Compound & Space group & Theory & Result \\
\hline
LaP$_{6}$Y$_{5}$ & C2/m & r²SCAN & single-crystal elastic constant C44 71.8 GPa; single-crystal elastic constant C55 71.6 GPa; single-crystal elastic constant C66 59.4 GPa; single-crystal elastic constant C15 -17.0 GPa; single-crystal elastic constant C25 16.7 GPa; single-crystal elastic constant C35 -0.1 GPa \\
AuNV$_{3}$ & Pm$\bar{3}$m & r²SCAN & single-crystal elastic constant C11 361 GPa; single-crystal elastic constant C12 106 GPa; single-crystal elastic constant C44 115 GPa \\
C5H8BrCuF2NO2 & P21/m & r2SCAN+rVV10 & single-crystal elastic constant C44 0.6 GPa; single-crystal elastic constant C55 12.9 GPa; single-crystal elastic constant C66 9.4 GPa; single-crystal elastic constant C15 3.3 GPa; single-crystal elastic constant C25 -1.5 GPa; single-crystal elastic constant C35 3.3 GPa \\
Rb2Cu(H2P2O7)2·2H2O & P-1 & r²SCAN & single-crystal elastic constant C44 7.8 GPa; single-crystal elastic constant C55 7.2 GPa; single-crystal elastic constant C66 8.4 GPa; single-crystal elastic constant C14 1.2 GPa; single-crystal elastic constant C15 1.3 GPa; single-crystal elastic constant C16 5.8 GPa \\